Compound & Case & Functional & Remark & Result \\
\hline
In-Ga-Zn oxide (amorphous, 5:1:6 metal atomic ratio) & In atom (bonded to 5 O and 1 H; to 6 O without the defect; 2.13 Å from the defect) at an O vacancy holding one H (charge +1; as H on metal; the missing O was bonded to 3 In; nearest metals In at 2.1 Å, In at 2.3 Å, In at 2.6 Å, In at 2.9 Å and In at 3.3 Å) & LAK on r²SCAN geometries & such values missed their lab check, which had only other elements; a learned potential made the glass; the sign means little, as η is near 1 & indium-115 quadrupolar coupling C_Q 288 MHz \\
InGaZnO4 with an amorphous structure & In atom (bonded to 5 O at 2.09 to 2.31 Å), quenched sample no. 8, free of defects & HSE06 on r²SCAN geometries & such values missed their lab check, which had only other elements; a learned potential made the glass & indium-115 quadrupolar coupling C_Q 459 MHz \\
In-Ga-Zn oxide (amorphous, 10:1:1 metal atomic ratio) & In atom (bonded to 5 O; to 6 O without the defect; 2.32 Å from the defect) at an O vacancy holding one H (charge +1; as H on metal; the missing O was bonded to 4 In; nearest metals In at 2.2 Å, In at 2.2 Å, In at 2.3 Å, In at 2.3 Å and In at 3.4 Å) & HSE06 on r²SCAN geometries & such values missed their lab check, which had only other elements; a learned potential made the glass & indium-115 quadrupolar coupling C_Q 284 MHz \\
In-Ga-Zn oxide (amorphous, 4:1:1 metal atomic ratio) & In atom (bonded to 5 O; 3.74 Å from the defect) at interstitial H (charge -1; as H on metal; nearest metals Zn at 1.6 Å, In at 1.8 Å, In at 3.0 Å, Ga at 3.2 Å and In at 3.2 Å) & LAK on r²SCAN geometries & such values missed their lab check, which had only other elements; a learned potential made the glass; usually not the lowest form at this charge & indium-115 quadrupolar coupling C_Q 316 MHz \\
In-Ga-Zn oxide (amorphous, 2:1:3 metal atomic ratio) & In atom (bonded to 5 O at 2.14 to 2.28 Å), quenched sample no. 1, free of defects & LAK on r²SCAN geometries & such values missed their lab check, which had only other elements; a learned potential made the glass & indium-115 quadrupolar coupling C_Q 219 MHz \\
In-Ga-Zn oxide (amorphous, 4:2:3 metal atomic ratio) & In atom (bonded to 6 O; 3.48 Å from the defect) at interstitial H (charge -1; as H on metal; nearest metals Zn at 1.8 Å, In at 1.9 Å, Zn at 3.0 Å, Zn at 3.1 Å and In at 3.2 Å) & LAK on r²SCAN geometries & such values missed their lab check, which had only other elements; a learned potential made the glass; usually not the lowest form at this charge & indium-115 quadrupolar coupling C_Q 170 MHz \\
amorphous In-Zn oxide (In:Zn = 1:1) & In atom (bonded to 6 O; to 5 O without the defect; 2.59 Å from the defect) at interstitial H (charge +1; as a hydroxyl; nearest metals In at 2.6 Å, In at 2.6 Å, In at 2.7 Å, In at 2.8 Å and In at 2.8 Å) & LAK on r²SCAN geometries & such values missed their lab check, which had only other elements; a learned potential made the glass; includes a lasting rearrangement of the glass & indium-115 quadrupolar coupling C_Q -210 MHz \\
In-Ga-Zn oxide (amorphous, 2:2:1 metal atomic ratio) & In atom (bonded to 6 O at 2.10 to 2.25 Å), quenched sample no. 8, free of defects & r2SCAN & such values missed their lab check, which had only other elements; a learned potential made the glass & indium-115 quadrupolar coupling C_Q 128 MHz; quadrupole asymmetry parameter η 0.30 \\